When Na2InAlSe2S2 (C2) is calculated with PET-OMAD-S (machine-learned potential), the ΔEf is -0.96 eV/atom.
We ran PBEsol+DMFT on VN2S6 (R3) (+2.25% biaxial strain in the (0001) plane, other dimensions held) and found that its maximum dynamically screened moment of a d shell in the paramagnetic state is 0.145 μ_B, its largest instantaneous d-shell magnetic moment is 1.779 μ_B and its quasiparticle mass renormalisation is 1.061.
We ran AM05 on cubic CsLiSeO4 (F-43m, #216) and found that its static εr is 8.0.
We ran DFT (r2SCAN) on monoclinic sodium thallium iron selenide (NaTlFe2Se4) (C2, #5) (remark: doubtful: it relaxed to a cell whose proportions differ from the given one's by over 8%) and found that its average electron effective mass is 3.55 m_e.
When Rb2AuCuSe2 (C2/m) is calculated with DFT (PBEsol), the static εr is 8.6.
When monoclinic HfSe2I2 (C2/m, #12) is calculated with GAM (remark: doubtful), the ⟨ε∞⟩ is 6.189 and the n∞ (orientational average) is 2.488.
When trigonal MgLaAg2Zn2 intermetallic (P-3m1, #164) is calculated with hybrid DFT (HSE06), the softest optical mode frequency at q = 0 (negative if unstable) is 61.35 cm⁻¹.
We ran PBEsol+DMFT on MnPt2Ga (P4/mmm) (remark: not the ground state) and found that its calculated band gap Eg is 0.00 eV.
When Y2Pt3PdGa2 (P3m1) is calculated with PET-OMAD-S (machine-learned potential), the ΔEf is -1.02 eV/atom.
When SrZnC2O6 (R-3) (+1.5% biaxial strain in the (10-10) plane, other dimensions held) is calculated with DFT (r2SCAN), the static εr is 11.3.
When wurtzite gallium arsenide (P6_3mc, #186) (+3% biaxial strain in the (11-20) plane, other dimensions held) is calculated with hybrid DFT (HSE06), the nearest-neighbor distance averaged over all atoms is 2.494 Å, the shortest bond length from As to its first coordination sphere is 2.494 Å and the first-shell As bond distance (max.) is 2.535 Å.
We ran DFT (LDA) on tetragonal InAu2Al intermetallic (P4/mmm, #123) and found that its ΔEf is -0.22 eV/atom.
We ran vdW-DF2 on monoclinic Si2STeSe2 (Cm, #8) and found that its highest phonon frequency at q = 0 for the cell used in the calculation is 486.5 cm⁻¹ and its enthalpy of mixing ΔH_mix from the Cm end members Si2SSe3 and Si2STe3 is 8.263 meV per atom.
We ran DFT (PBEsol) on cubic barium lead tungsten oxide (BaPbW2O6) (Fm-3m, #225) and found that its K0 is 214 GPa.
When Mg2La2Au2Si3Ge (C2) is calculated with r2SCAN+SOC, the calculated band gap Eg is 0.00 eV.
We ran DFT (PBEsol) on tetragonal magnesium cadmium zinc oxide (Mg2CdZnO4) (P-4m2, #115) (+2% biaxial strain in the (001) plane) and found that its average volume per atom is 12.9 Å³/atom.
When tetragonal Pd2Ag2Al intermetallic (I4/mmm, #139) is calculated with optB88-vdW, the calculated band gap Eg is 0.00 eV.
When tetragonal Cs4Sr4AsPBi2 (I4mm, #107) is calculated with MACE-MPA-0+D3(BJ) (machine-learned potential) (remark: without LO-TO splitting), the highest phonon wavenumber at q = 0 (without LO–TO splitting) is 184 cm⁻¹.
When monoclinic lanthanum aluminum selenide (LaAlSe2) (P2_1, #4) (on the lattice of LaGaSe2) is calculated with PET-MAD-S 1.6 (machine-learned potential), the softest optical mode frequency at q = 0 (negative if unstable) is 66.19 cm⁻¹.
When TaRuRh2 (P4/mmm) is calculated with DFT (PBEsol), the softest optical mode frequency at q = 0 (negative if unstable) is 135.1 cm⁻¹.
When CuCdAlSe3 (Cm) is calculated with DFT (r2SCAN), the ΔEf is -0.74 eV/atom.
When tetragonal Zn2GaPN4 (I-4, #82) (+1% biaxial strain in the (001) plane) is calculated with M06-SX, the calculated min. direct gap is 4.739 eV.
We ran PBEsol+DMFT on orthorhombic Pt2Ni2CuRu3 intermetallic (Fmmm, #69) (+2% biaxial strain in the (001) plane, other dimensions held) and found that its maximum dynamically screened moment of a d shell in the paramagnetic state is 0.455 μ_B, its largest instantaneous d-shell magnetic moment is 1.639 μ_B and its quasiparticle mass renormalisation is 1.412.
We ran PET-OMat-S (machine-learned potential) on orthorhombic Ba4Pd4Te3Se (Imm2, #44) and found that its average volume per atom is 29.1 Å³/atom.